Computed values

We ran PBE0-D3(BJ)/SMD//B3LYP-D4 on the aqueous cleavage of the Si-Cl bond of Si(OSiH3)2(OH)-Cl (a cluster model of SiO2 with leftover Cl) by HF2⁻ (3 further explicit waters, etchant at 1 mol/L, direct path with no adduct) (remark: this method missed its lab check) and found that its Gibbs free energy of the reactant complex relative to the separated reactants at 25 °C is 18.1 kJ/mol, its activation free energy with respect to the isolated reactants at 25 °C (Si–F formation with Si–Cl scission) is 45.6 kJ/mol and its free energy of the product complex with respect to the isolated reactants at 25 °C is -45.6 kJ/mol.